Within r2SCAN+U+rVV10, beryllium cobalt bromide (Be2CoBr6) (space group C2/c, No. 15) is found to have a magnetic moment per atom of 0.0 μ_B/atom.

Within DFT-r2SCAN, Nb6RuIr5 intermetallic (space group C2/m, No. 12) is found to have a Re(ε) at 633 nm of 17 and an imaginary part of the dielectric constant at a wavelength of 633 nm of 27.

ScMgRh intermetallic (space group I4mm, No. 107) was studied in DFT-r2SCAN, where its imaginary part of the dielectric constant due to interband transitions at 0.5 eV equals 91, its imaginary part of the dielectric constant due to interband transitions at 0.75 eV equals 64, its imaginary part of the dielectric constant due to interband transitions at 1 eV equals 47, its imaginary part of the dielectric constant due to interband transitions at 1.25 eV equals 27, its imaginary part of the dielectric constant due to interband transitions at 1.5 eV equals 18 and its imaginary part of the dielectric constant due to interband transitions at 2 eV equals 13.

Mg2IrZn2 (space group C2/c) was studied in DFT-r2SCAN, where its lightness (L*) equals 77, its color coordinate a* equals 1, its CIELAB yellow-blue coordinate b* equals 2 and its CIELAB chroma equals 2.

CeOBr2 (space group P21/m) was studied in DFT-HSE06, where its theoretical band gap Eg equals 2.2 eV.

Within DFT-r2SCAN, La6TiGe2S14 (space group P3) is found to have a mean net atomic charge of La from Bader analysis of 1.94 e, a mean net atomic charge of Ti from Bader analysis of 1.49 e, a mean net atomic charge of Ge from Bader analysis of 1.44 e and a mean net atomic charge of S from Bader analysis of -1.14 e.

Within DFT-r2SCAN, Ti4GaCN2 (space group P6_3/mmc, No. 194) is found to have an enthalpy of formation of -1.4 eV per atom.

Within DFT-r2SCAN, rhodium indium selenide (Rh3In2Se2) (space group R-3m, No. 166) is found to have a reflection dip wavelength λ_dip of 430 nm and a R at the reflectance dip of 38 %.

Within DFT-r2SCAN, Cd3PtO2(BO3)2 (space group C2/m, No. 12) is found to have an E(VB) − E(VB−1) of 0.29 eV.

lithium silver palladium fluoride (LiAgPdF6) (space group P-31c, No. 163) was studied in DFT-r2SCAN, where its volume equals 13 Å^3/atom.

Within DFT-r2SCAN, HfZr2Ni2Pd2Sb4 (space group Pm, No. 6) is found to have a mean net atomic charge of Hf from Bader analysis of 1.65 e, a mean net atomic charge of Zr from Bader analysis of 1.50 e, a mean net atomic charge of Ni from Bader analysis of -0.45 e, a mean net atomic charge of Pd from Bader analysis of -0.70 e and a mean net atomic charge of Sb from Bader analysis of -0.59 e.

Within DFT-r2SCAN, Cu2GeS3 (space group P31m, No. 157) is found to have a Drude plasma energy ħΩ_p of 1.22 eV, an rms electron group velocity at EF of 1.83 ×10⁵ m/s, an interconnect figure of merit ρλ of 66.6 ×10⁻¹⁶ Ω m², a minimum unscreened plasma frequency of 1.03 eV, a ħω_p (max) of 1.30 eV and a resistivity–mean free path product along the best axis of 58.9 ×10⁻¹⁶ Ω m².

Within DFT-r2SCAN, ScHf2Co2 (space group P4/mbm) is found to have a PDOS(EF) of scandium 3d orbitals per eV per atom of Sc of 0.99, a PDOS(EF) of hafnium 5d orbitals per eV per atom of Hf of 0.85 and a PDOS(EF) of cobalt 3d orbitals per eV per atom of Co of 0.59.

Within r2SCAN+rVV10, CsSrAsCl6 (space group P312, No. 149) is found to have a ΔE_hull of 118 meV atom⁻¹, a cohesive energy per atom of 3.34 eV per atom and a density of 2.64 g/cm³.

Within DFT-r2SCAN, Y3RuGa intermetallic (space group Fmmm, No. 69) is found to have a R at λ = 450 nm of 50 %, a R at λ = 550 nm of 52 %, a R at λ = 633 nm of 53 % and a R at λ = 650 nm of 53 %.

Within DFT-r2SCAN, MnCoIrSn intermetallic (space group F-43m, No. 216) is found to have a R at λ = 450 nm of 49 %, a R at λ = 550 nm of 44 %, a R at λ = 633 nm of 40 % and a R at λ = 650 nm of 39 %.

Sr3Ti5O12 (space group C2/c) was studied in r2SCAN+U, where its mean net atomic charge of Sr from Bader analysis equals 1.62 e, its mean net atomic charge of Ti from Bader analysis equals 2.19 e and its mean net atomic charge of O from Bader analysis equals -1.32 e.

Within DFT-r2SCAN, Cr2GeVS6 (space group R3, No. 146) is found to have an ab-plane effective electron mass of 1.1 m0 and an effective mass of electrons along the crystallographic c axis of 0.69 m0.

Sc2FeAu (space group P4/mmm) was studied in DFT-r2SCAN, where its enthalpy of formation equals -0.4 eV per atom.

thallium zinc nickel fluoride (Tl3Zn2NiF9) (space group P-3m1, No. 164) was studied in DFT-HSE06, where its maximum absolute site-projected moment within Ni spheres equals 1.77 μ_B.

Within r2SCAN+rVV10 shifted to the HSE06 gap, PtIr2(NH3)10Cl10 (space group C2/m) is found to have a refractive index nb at 589 nm of 1.88, a principal refractive index at 589 nm (33° from a) of 1.91 and an index of refraction at 589 nm for light polarized 24° from the c-axis of 2.17.

Within DFT-r2SCAN, HfCo4Ga3 intermetallic (space group P4/mmm, No. 123) is found to have an elastic modulus c11 of 303 GPa, an elastic modulus c12 of 72.3 GPa, an elastic modulus c13 of 119 GPa, an elastic modulus c33 of 291 GPa, an elastic modulus c44 of 109 GPa and an elastic modulus c66 of 66.9 GPa.

Within DFT-r2SCAN, lanthanum palladium tin germanide (La2Pd3Sn4Ge) (space group P-4m2, No. 115) is found to have a PDOS(EF) of germanium 4p orbitals per eV per atom of Ge of 0.23.

niobium sulfide (Nb5S2) (space group I4/mmm, No. 139) was studied in r2SCAN+rVV10, where its lightness (L*) equals 80, its color coordinate a* equals 0.00, its CIELAB yellow-blue coordinate b* equals 5 and its CIELAB chroma equals 5.